Calculated properties

Q: What does optB86b-vdW on r2SCAN geometries give for La diffusing by the vacancy mechanism in Ta in Im-3m, #229 (substitutional on the Ta site, paired with V_Ta) (remark: not checked against measurements)?
A: The migration barrier (in all three dimensions) is 1.48 eV, the top of the highest hop in which the guest moves (above the lowest guest-vacancy pair) is 1.48 eV and the solute-vacancy binding energy (positive if they attract) is 1.39 eV.

Task: estimate the PBE0-D3(BJ)/SMD//B3LYP-D4 result for cleavage of the Si–O bond of Si(CH$_3$)$_2$(OH)–OSi(OH)$_3$, a molecular model of a low-κ organosilicate dielectric, by HF together with H$_3$PO$_4$ in water (associative mechanism, 3 additional explicit waters, preformed etchant complex at 1 mol/L) (remark: this method missed its lab check).
Answer: Gibbs energy barrier at 25 °C (largest rise from the reactants or any minimum reached first) 78.7 kJ/mol and log10 of the Eyring rate per bond in s⁻¹ (25 °C, 1 mol/L of preassociated etchant) -1.0

Task: estimate the LC-ωPBE-D3(BJ)/SMD//B3LYP-D4 result for the aqueous cleavage of the Si-O bond of Si(OH)3-OH by F⁻ (1 further explicit water, etchant at 1 mol/L, associative path) (remark: this method missed its lab check; with so few waters the barrier may be far off).
Answer: Gibbs energy barrier at 25 °C (largest rise from the reactants or any minimum reached first) 64.4 kJ/mol and log10 of the Eyring rate per bond in s⁻¹ (25 °C, 1 mol/L of etchant) 1.5

Task: estimate the r2SCAN+rVV10 result for the reaction H* + H* → H2(g) (recombinative desorption) at facing atoms of two dimer rows (Ge-H and Sn-H) on H-terminated Ge(001)-(2×1) (2.56 nm² surface cell).
Answer: zero-point correction to the activation barrier -0.12 eV and zero-point correction to the reaction energy (to the separated products) -0.11 eV